At the r2SCAN+rVV10 level, C18H32CdN6O8 (C2) shows a shear modulus of 5.0 GPa, a Young modulus of 13.5 GPa, a Poisson's ratio σ of 0.34, a density of 1.59 g cm⁻³, a bulk modulus under hydrostatic loading of 13.8 GPa and a universal anisotropy index A^U of 4.6.